[r²SCAN] Ba2H3I in P-3m1: ε∞ = 4.22